Computed values

According to DFT-PBEsol, InGaPAs in R3m has an a-axis lattice constant of 4.069 Å and a c-axis lattice parameter of 20.13 Å.
According to DFT (r2SCAN), Li4Zn4As3P in P-43m has an a-axis lattice constant of 5.856 Å.
According to DFT-PBE, an As_S center (site 2 of 3) in ordered SnS1.75Se0.25 in R3m (x_As = 14.3%) has an a-axis lattice constant of 7.457 Å, a c-axis lattice parameter of 18.70 Å, an average distance from the impurity site to the 3 nearest atoms of 2.744 Å and a change in cell volume per atom of 0.762 %.
At the DFT (LDA) level, Rb2PdTe2 in Immm shows an a-axis lattice constant of 3.965 Å, a b lattice parameter of 7.834 Å, a c-axis lattice parameter of 10.43 Å, a mass density of 5.461 g/cc, a mean nearest-neighbour distance of 2.995 Å and a minimum nearest-neighbour distance of 2.610 Å.
According to DFT-PBE, a B_Si center (4-fold site) in ordered Ge1.5Si1.5N4 in Imm2 (site fraction 1/6) has an a-axis lattice constant of 5.648 Å, a b lattice parameter of 5.651 Å, a c-axis lattice parameter of 8.001 Å, an average distance from the impurity site to the 4 nearest atoms of 1.730 Å and a change in cell volume per atom of -2.059 %.
According to DFT (r2SCAN), a W_V center in VTaC2 in P4/mmm (x_W = 12.5%) has an a-axis lattice constant of 3.079 Å, a c-axis lattice parameter of 4.345 Å, an average distance from the impurity site to the 6 nearest atoms of 2.195 Å and a change in cell volume per atom of 0.829 %.
At the DFT-PBEsol level, ordered W0.5Mo0.5N in P3m1 shows an a-axis lattice constant of 2.904 Å, a c-axis lattice parameter of 6.312 Å, a mass density of 11.09 g/cc, a mean nearest-neighbour distance of 1.978 Å and a minimum nearest-neighbour distance of 1.968 Å.
At the DFT-PBEsol level, sphalerite ZnTe shows an a-axis lattice constant of 6.068 Å, a mass density of 5.738 g/cc, a mean nearest-neighbour distance of 2.627 Å and a Zn–neighbour distance averaged over the 4 closest atoms of 2.627 Å. In experiments on ZnTe (F-43m), a = 6.104 Å (300 K) and the density is 5.51 g/cm³ (cubic, 298 K).
At the DFT (r2SCAN) level, a Sb_Zn center in CuZnSTe in R3m (x_Sb = 14.3%) shows an a-axis lattice constant of 3.966 Å, a c-axis lattice parameter of 20.11 Å, an average distance from the impurity site to the 3 nearest atoms of 2.659 Å and a change in cell volume per atom of 3.369 %.
According to DFT-PBEsol, a Nb_Ti center (6-fold site) in Ti3C2Ge MAX phase (site fraction 1/24) has an a-axis lattice constant of 3.068 Å, a c-axis lattice parameter of 17.73 Å, an average distance from the impurity site to the 6 nearest atoms of 2.203 Å and a change in cell volume per atom of 0.430 %.
According to DFT-PBEsol, Zn2SSe in P3m1 has an a-axis lattice constant of 3.882 Å and a c-axis lattice parameter of 12.75 Å.
According to PBE+D3(BJ), ordered W0.5Mo0.5S2 in P-6m2 (at a (0001) biaxial strain of +2.25%) has an a-axis lattice constant of 3.223 Å and a c-axis lattice parameter of 12.03 Å.